Computed values

silicon dioxide, Si recoil, α-quartz structure, bonded to 4 O, 180-atom cell at 0 K, kicked about 3° off the line of one of its bonds, towards that neighbour, 3° from pointing at a bonded neighbour, 109° from the c axis, on a line that passes 0.1 Å from the O atom 1.6 Å ahead, one trajectory after a recoil of 29.7 eV by r2SCAN molecular dynamics -> PKA displacement magnitude Δr(t = 36.74 fs) 0.66 angstrom, PKA displacement magnitude Δr(t = 56.72 fs) 0.60 angstrom, PKA displacement magnitude Δr(t = 81.52 fs) 0.30 angstrom, PKA displacement magnitude Δr(t = 122.46 fs) 0.93 angstrom, PKA displacement magnitude Δr(t = 185.75 fs) 1.19 angstrom, PKA displacement magnitude Δr(t = 276.43 fs) 0.89 angstrom
amorphous In-Ga-Zn oxide (In:Ga:Zn = 1:1:4), O atom (bonded to 1 In, 1 Ga and 2 Zn; 3.49 Å from the defect) at interstitial H (charge +1; as a hydroxyl; nearest metals Zn at 2.5 Å, In at 2.6 Å, Ga at 2.7 Å, In at 2.8 Å and Zn at 2.9 Å) by HSE06 on r2SCAN geometries (remark: such values missed their lab check; a learned potential made the glass) -> nuclear quadrupole coupling constant C_Q of ¹⁷O 2.58 MHz
low-density a-InGaZnO4 model with ρ = 5.24 g·cm⁻³, O atom (bonded to 1 In, 1 Ga and 2 Zn; 2.89 Å from the defect) at interstitial H (charge -1; as a hydroxyl; nearest metals Zn at 2.7 Å, In at 2.7 Å, Ga at 3.0 Å, Ga at 3.1 Å and In at 3.2 Å) by HSE06 on r2SCAN geometries (remark: such values missed their lab check; a learned potential made the glass; metals trap two of the electrons, and in HSE06 such forms are almost never as stable as charge +1; includes a lasting rearrangement of the glass) -> nuclear quadrupole coupling constant C_Q of ¹⁷O -3.04 MHz
In2PdSr (Cmcm), r2SCAN structure, axes a < c < b by r2SCAN + Boltzmann transport with a constant relaxation time (remark: this method missed its lab check on Hall coefficients for a constant mean free path) -> weak-field ordinary Hall coefficient at 295 K with the magnetic field along the a axis -0.183 ×10⁻¹⁰ m³/C, weak-field ordinary Hall coefficient at 295 K with the magnetic field along the b axis 6.33 ×10⁻¹⁰ m³/C, ordinary Hall coefficient R_0 in the low-field limit (T = 295 K, H ∥ c, negative for electrons) 2.39 ×10⁻¹⁰ m³/C, directionally averaged low-field Hall coefficient R_0 at T = 295 K 2.85 ×10⁻¹⁰ m³/C
amorphous oxide with a metal composition of In:Ga:Zn = 4:2:3, In atom (neighbours O at 2.12, 2.19, 2.19, 2.23, 2.24 and 2.47 Å; nearest metal Zn at 3.09 Å; 4.97 Å from the defect) at an O vacancy (charge +1; the missing O was bonded to 3 In and 1 Zn; nearest metals Zn at 2.0 Å, In at 2.1 Å, In at 2.6 Å, In at 3.1 Å and Zn at 3.6 Å) by HSE06 on r2SCAN geometries (remark: not checked against measurements; a learned potential made the glass; it may ionize in a larger cell; this method's Ga and In couplings were 30 to 70% too small in two measured radicals; the isotropic part lacks core polarization; this form is never the stable one in HSE06) -> isotropic ¹¹⁵In HFCC 221 MHz, ¹¹⁵In hyperfine interaction along the principal axis of weakest coupling 216 MHz, principal value of A(¹¹⁵In) with the second-largest magnitude 216 MHz, ¹¹⁵In hyperfine coupling tensor principal component (largest in magnitude) 231 MHz
ordered Hf0.5Zr0.5O2 (Pc), Sb substituting for Hf (Sb_Hf), an ordered alloy, in its lowest form at each charge by r2SCAN (remark: not checked against measurements) -> charge-state -1 relaxation volume, Fermi level pinned to the valence band edge 9.7 Å^3, relaxation volume in charge state -1 with the Fermi level at the conduction band minimum 7.6 Å^3, ∂E^f/∂ε_biax, (001) plane, tensile ε > 0, q = -1, E_F = VBM -201 meV/%, strain derivative of the defect formation energy under uniaxial tension along [100], charge state -1, Fermi level at the VBM -49 meV/%
4H-carborundum, pair made of interstitial C and vanadium substituting for Si, 4H polytype, charge -1, C3v symmetry by r2SCAN -> length of the defect's C-C bond 1.383 angstrom, total magnetic moment (spin contribution) 0 μB
the gas-phase reaction tmeda → 2 CH3N(CH2)CH3, tmeda: tetramethylethylenediamine by PBE0-D3(BJ) (remark: not checked against measurements) -> reaction enthalpy Δ_rH at T = 298 K 279.8 kJ mol⁻¹, ΔS at 298 K and 1 bar 212 J/(mol K)
homogeneous gas-phase ligand metathesis RhCl(PF3)2 + SiH3N(CH3)2 → Rh(N(CH3)2)(PF3)2 + SiH3Cl by collision-limit rate theory on r2SCAN-D4//ωB97X-D3(BJ) (remark: not checked against measurements; no saddle was found, and the real rate may be far lower) -> log10 of an upper limit on the rate constant (cm³ molecule⁻¹ s⁻¹) at 100 °C in the high-pressure limit -11.8, log10 of an upper limit on the rate constant (cm³ molecule⁻¹ s⁻¹) at 200 °C in the high-pressure limit -11.5, log10 of an upper limit on the rate constant (cm³ molecule⁻¹ s⁻¹) at 300 °C in the high-pressure limit -11.4, log10 of an upper limit on the rate constant (cm³ molecule⁻¹ s⁻¹) at 400 °C in the high-pressure limit -11.2
amorphous SiBCN with 8% H (modelled as Si28B24N54C8H10), reaction Si-N + NH3 → Si-NH2 + H-N of one molecule with one Si-N bond, mean over 3 typical bonds by r2SCAN on r2SCAN+rVV10 geometries (remark: the same calculation in r2SCAN+rVV10 missed its lab check on reaction energies; the glass is a bond-switching model; this glass's gap and easiest reactions may be those of defects; many such bonds gave no path; at some sites the attacked bond doesn't fully break; at some sites the search may have missed a lower form) -> E(product) − E(empty glass) − E(free molecule) 2.98 eV
splitting of Si(OH)3-OAs(OH)2 (model cluster for arsenic-doped oxide) at its Si–O bond with H3PO4 as the etchant in aqueous medium, 3 further explicit waters, etchant at 1 mol/L, associative path by ωB97M-V/SMD//B3LYP-D4 (remark: this method missed its lab check; in ωB97M-V/SMD it lies below a neighboring minimum, so is no barrier from that side) -> ΔG of TS2 vs. separated reactants (H transfer, 25 °C) 58.7 kJ mol⁻¹
Sn2RhCa (Cmcm), r2SCAN structure, axes a < c < b by HSE06 + Boltzmann transport with a constant mean free path (remark: the same calculation in r2SCAN missed its lab check) -> apparent Hall density at T = 295 K based on the magnitude of the average R_H 2.10 ×10²² cm⁻³, carrier Hall mobility normalised to a mean free path of 1 nm at 295 K 1.54 cm²/(V s)
an isolated pair of neutral Mn and Sn atoms, lowest electronic state found, positive if the Sn end is positive by scalar-relativistic r2SCAN -> permanent dipole moment (PDM) at R = 0.3 Å 1.93 D, permanent dipole moment (PDM) at R = 0.35 Å 2.12 D, permanent dipole moment (PDM) at R = 0.4 Å 1.35 D, permanent dipole moment (PDM) at R = 0.45 Å 0.15 D, permanent dipole moment (PDM) at R = 0.5 Å -0.19 D, permanent dipole moment (PDM) at R = 0.6 Å 0.75 D
D022 Ni3V, r2SCAN structure by LAK -> average Fermi velocity 3.82 ×10⁵ m/s
gas-phase dissociation BMe2(NMe2) → BMe2 + NMe2 by CCSD(T)//ωB97X-D3(BJ) (remark: not checked against measurements) -> dissociation energy at 0 K 5.33 eV
single gas-phase pair of neutral B and Co atoms, lowest electronic state found, classical scattering by the repulsive part of the potential, Co striking B at rest, by laboratory energy by scalar-relativistic r2SCAN (remark: not checked against measurements) -> nuclear stopping cross-section S_n(E) at E = 645 eV 287 eV Å², nuclear stopping cross-section S_n(E) at E = 1936 eV 498 eV Å², nuclear stopping cross-section S_n(E) at E = 6452 eV 737 eV Å², nuclear stopping cross-section S_n(E) at E = 19355 eV 895 eV Å²
an extra Ir atom in amorphous HfO2, charge +3, Fermi level at mid-gap, mean over cells' lowest sites by r2SCAN (remark: not checked against measurements; a learned potential made the glass; the glass settled further in some cells) -> insertion energy relative to bulk Ir 3.95 eV, solution energy relative to a free Ir atom -3.16 eV
Mo(PhEt)2 adsorbed on Mo(110) precovered with 4.6 NH per nm², 1.75 nm² cell, PhEt: ethylbenzene by r2SCAN+rVV10//rev-vdW-DF2 (remark: the same calculation in rev-vdW-DF2 missed its lab check on clean surfaces) -> adsorption energy (negative values indicate binding) -1.33 eV, adsorption energy penalty vs. the clean surface (positive = weaker binding) 1.18 eV
SiO2 on Si(001), Si dangling bond (backed by three Si, a model of the Pb1 centre) with As in place of the Si near the interface, 0.7 Å into the Si from interface 2 by HSE06 (remark: one site in one model) -> net spin magnetic moment in charge state 0 0.00 μB, d(As–Si), shortest bond of the As atom, q = 0 2.393 angstrom, IAO charge on the arsenic atom (q = 0) -0.25 e
the reaction Al(CH3CH(CH2)CH3)(Cp)* → Al(CH3CH(CH2)CH3)* + (Cp)* on Al-terminated Al3Ti(110) by RPBE//rev-vdW-DF2 (remark: the saddle has no imaginary mode on a rigid slab) -> forward barrier E_a,fwd, referenced to the adsorbed reactant 0.20 eV
interstitial B at the coincidence interface of Si-terminated CoSi2(111) with β-Si3N4(0001), one solute atom per 0.49 nm², matched at 4:1 surface cells, rotated by 0°, Si3N4 strained by -1.2% and -1.2% by r2SCAN (remark: this method missed its lab check; an idealized interface, with no sites tried inside the Si3N4; the fracture surfaces are metastable) -> effect of solute on work of separation, per solute atom, Rice-Wang (positive = cohesion-enhancing, negative = embrittling), CoSi2-side fracture surface carrying the solute -0.56 eV, solute-induced change in the work of separation per unit area, with the solute left on the CoSi2 fracture surface -0.18 J/m²
an isolated pair of neutral K and Ge atoms, lowest electronic state found, relative to the separate atoms by scalar-relativistic ωB97M-V (remark: not checked against measurements) -> potential energy of interaction with the atoms 1.1 Å apart 70.92 eV, potential energy of interaction with the atoms 1.2 Å apart 47.62 eV, potential energy of interaction with the atoms 1.3 Å apart 32.13 eV, potential energy of interaction with the atoms 1.4 Å apart 21.88 eV, potential energy of interaction with the atoms 1.5 Å apart 15.07 eV, potential energy of interaction with the atoms 1.6 Å apart 10.48 eV
gaseous Ge(OEt)2, name: diethoxogermanium by binary-encounter-Bethe (BEB) theory on Hartree-Fock orbitals with an ωB97M-V threshold (remark: not checked against measurements) -> k_ion (Maxwellian electrons, k_BT = 2 eV) 3e-16 m³/s, k_ion (Maxwellian electrons, k_BT = 3 eV) 2.6e-15 m³/s, k_ion (Maxwellian electrons, k_BT = 5 eV) 1.8e-14 m³/s, k_ion (Maxwellian electrons, k_BT = 10 eV) 1e-13 m³/s
Si36N22C28H54 model of a-SiCN:H at 39 at% H, one CO molecule, at one cell's bottleneck, in a ring of 13 Si, 10 C and 3 N atoms, centred 1.81 Å from the nearest atom of the undisturbed glass, closest contact O to H 2.27 Å by PBE0-D3(BJ) on r2SCAN+rVV10 geometries (remark: not checked against measurements; the glass is a bond-switching model; for the intact gas, which may also react with the glass) -> activation energy of permeability (peak of the lowest-barrier path across the glass, gas-phase reference) 0.39 eV, diffusion barrier (highest point on the lowest-barrier path through the glass, relative to the lowest-energy site) 0.72 eV